{"formula": "Ca2Fe2CP2", "sg": "C2/m", "xc": "DFT (r2SCAN)", "magnetic moment per atom [μB per atom]": 0.00}
{"formula": "PaSe2I2", "sg": "C2/m", "xc": "r²SCAN+rVV10", "magnetic moment per atom [μB per atom]": 0.20}